InGa5PAs5 in P2, Te substituting for As (site 3 of 3), 1 in 10; DFT (r2SCAN); a: 5.784 Å; cell parameter along the b axis: 5.775 Å; lattice parameter c: 9.101 Å; average of the 4 shortest interatomic distances from the doping site: 2.739 Å; change in cell volume per atom: 3.715 %
(11-20) ScLaSe2 surface in R-3m, 7.9 Å slab; hybrid DFT (HSE06); theoretical bandgap: 0.00 eV
(100) Pt3W surface in Pmmn, 4.5 Å slab; MS-PBEl; work function φ: 5.35 eV
(111) GaPu3 surface in Pm-3m, 10.3 Å slab; DFT (LDA) (remark: not the ground state); density of electronic states g(E) within roughly 0.2 eV on either side of the Fermi level: 3.683 states/eV per atom; spin polarization near the Fermi level: 70.03 %
Ag3RbSe2 in C2/m; M06-SX; theoretical widest DOS gap near the Fermi level E_F: 1.031 eV; theoretical occupied-unoccupied gap: 1.031 eV
(10-10) Zn2Cd3MgS6 surface in P31m, 6.0 Å slab; vdW-DF-cx (remark: doubtful: it includes the strain energy of another functional's geometry); surface energy per unit area: 0.57 J/m2
(110) Mo3VTa2 surface in P4/mmm, 8.9 Å slab; DFT (LDA); work function φ: 4.48 eV
Al4CdAs4Se in R3m; DFT (PBEsol); shear modulus (VRH average): 33.30 GPa; E_Hill: 85.86 GPa; c11: 118.2 GPa; c12: 43.97 GPa; c13: 38.65 GPa
ZrHfLa2O7 in Imma; hybrid DFT (HSE06); theoretical widest DOS gap near the Fermi level E_F: 5.721 eV; theoretical occupied-unoccupied gap: 5.721 eV
Sn2V, film, in (0001) orientation,, thickness ≈ 7 Å; TASK; magnetization M: 1.03 μB per atom
Ga2Cu3Y in Cmmm, neutral V(Ga), simulation box of 36 atoms; HISS; density of electronic states g(E) within roughly 0.4 eV on either side of the Fermi level: 0.309 states/eV per atom
(001) GaPtBa surface in P213, 13.6 Å slab; HISS; theoretical bandgap: 0.00 eV